Computed values

crystal & case & method & DOS near E$_{F}$ (about ±0.2 eV) [states/eV per atom] & DOS spin polarization near E$_{F}$ [%] & maximum local spin moment [μ_B] \\
\hline
MnZnS2 & (110) film, about 7 Å thick ({100} on the underlying cubic axes), with Ba for the outermost Mn & PBE+rVV10L & 0.202 & 21.93 & 3.942 \\